Computed values

With DD-PBE0 on HSE06 geometries, we obtain for the complex formed by In on the Hf site and S on the O site in baddeleyite-type HfO2 (defect charge 0, S = 1/2, O position (3 × Hf, d_avg = 2.08 Å), ~C1 point symmetry) (remark: this charge is never the stable one) a N↑ − N↓ summed over all Hf atoms of 0.02 electrons, a N↑ − N↓ summed over all In atoms of 0.01 electrons, a N↑ − N↓ summed over all O atoms of 0.50 electrons and a N↑ − N↓ summed over all S atoms of 0.47 electrons.